Calculated properties

## Rh<sub>2</sub>CaSiP (#107)
DFT (r2SCAN) results
real part of the dielectric function at 633 nm: -0.91
absorptive part ε<sub>2</sub> of the complex permittivity for 633 nm light: 18

## Au<sub>3</sub>NiAs<sub>8</sub> (#148)
DFT (r2SCAN) results
real part of the dielectric function at 633 nm: 4.8
absorptive part ε<sub>2</sub> of the complex permittivity for 633 nm light: 29

## InSr<sub>2</sub>Si<sub>2</sub> (#65)
DFT (r2SCAN) results
real part of the dielectric function at 633 nm: -1.9
absorptive part ε<sub>2</sub> of the complex permittivity for 633 nm light: 14

## ZnAu<sub>5</sub>Ca (#119)
DFT (r2SCAN) results
real part of the dielectric function at 633 nm: -12
absorptive part ε<sub>2</sub> of the complex permittivity for 633 nm light: 20

## PtCu<sub>2</sub>Se<sub>4</sub> (#74)
DFT (r2SCAN) results
real part of the dielectric function at 633 nm: 3.6
absorptive part ε<sub>2</sub> of the complex permittivity for 633 nm light: 17

## Nb2MoSn (P42/mmc)
DFT (r2SCAN) results
real part of the dielectric function at 633 nm: 3.7
absorptive part ε<sub>2</sub> of the complex permittivity for 633 nm light: 26

## Al<sub>2</sub>AuCu<sub>2</sub> (#12)
DFT (r2SCAN) results
real part of the dielectric function at 633 nm: -11
absorptive part ε<sub>2</sub> of the complex permittivity for 633 nm light: 20

## Mo<sub>2</sub>VSi (#131)
DFT (r2SCAN) results
real part of the dielectric function at 633 nm: 3.5
absorptive part ε<sub>2</sub> of the complex permittivity for 633 nm light: 39

## FeLaP (#129)
r2SCAN+rVV10 results
real part of the dielectric function at 633 nm: -0.11
absorptive part ε<sub>2</sub> of the complex permittivity for 633 nm light: 16

## IrFeY (#74)
DFT (r2SCAN) results
real part of the dielectric function at 633 nm: 1.8
absorptive part ε<sub>2</sub> of the complex permittivity for 633 nm light: 22

## Al<sub>6</sub>Ga<sub>12</sub>V (#148)
DFT (r2SCAN) results
real part of the dielectric function at 633 nm: -19
absorptive part ε<sub>2</sub> of the complex permittivity for 633 nm light: 40

## Cu<sub>3</sub>PS<sub>4</sub> (#215)
DFT (r2SCAN) results
real part of the dielectric function at 633 nm: 9.8
absorptive part ε<sub>2</sub> of the complex permittivity for 633 nm light: 2.4

## Mg2AgGe2 (P4/mbm)
DFT (r2SCAN) results
real part of the dielectric function at 633 nm: 2.2
absorptive part ε<sub>2</sub> of the complex permittivity for 633 nm light: 27

## PdRh<sub>2</sub>La<sub>4</sub> (#122)
DFT (r2SCAN) results
real part of the dielectric function at 633 nm: 0.20
absorptive part ε<sub>2</sub> of the complex permittivity for 633 nm light: 19

## Heusler GaZrNi<sub>2</sub> (#225)
DFT (r2SCAN) results
real part of the dielectric function at 633 nm: 7.8
absorptive part ε<sub>2</sub> of the complex permittivity for 633 nm light: 20

## Zr<sub>4</sub>BN (#74)
DFT (r2SCAN) results
real part of the dielectric function at 633 nm: -4.0
absorptive part ε<sub>2</sub> of the complex permittivity for 633 nm light: 16

## AuPd<sub>2</sub>BaP (#129)
DFT (r2SCAN) results
real part of the dielectric function at 633 nm: 3.0
absorptive part ε<sub>2</sub> of the complex permittivity for 633 nm light: 16

## SnMg<sub>23</sub>Ce<sub>6</sub> (#225)
DFT (r2SCAN) results
real part of the dielectric function at 633 nm: -6.0
absorptive part ε<sub>2</sub> of the complex permittivity for 633 nm light: 18

## GaAu<sub>4</sub>Ag<sub>2</sub> (#12)
DFT (r2SCAN) results
real part of the dielectric function at 633 nm: -18
absorptive part ε<sub>2</sub> of the complex permittivity for 633 nm light: 13

## Ti<sub>4</sub>InN<sub>3</sub> (#194)
DFT (r2SCAN) results
real part of the dielectric function at 633 nm: -9.4
absorptive part ε<sub>2</sub> of the complex permittivity for 633 nm light: 29

## AuBa<sub>2</sub>Si<sub>2</sub> (#12)
DFT (r2SCAN) results
real part of the dielectric function at 633 nm: 4.5
absorptive part ε<sub>2</sub> of the complex permittivity for 633 nm light: 13

## PdY<sub>6</sub>P<sub>2</sub>Se<sub>3</sub> (#12)
DFT (r2SCAN) results
real part of the dielectric function at 633 nm: 1.2
absorptive part ε<sub>2</sub> of the complex permittivity for 633 nm light: 4.2

## Cu<sub>3</sub>Ca<sub>2</sub>Si (#166)
DFT (r2SCAN) results
real part of the dielectric function at 633 nm: -14
absorptive part ε<sub>2</sub> of the complex permittivity for 633 nm light: 12

## InAu<sub>6</sub>O<sub>8</sub>Cl (#225)
DFT (r2SCAN) results
real part of the dielectric function at 633 nm: 3.8
absorptive part ε<sub>2</sub> of the complex permittivity for 633 nm light: 1.9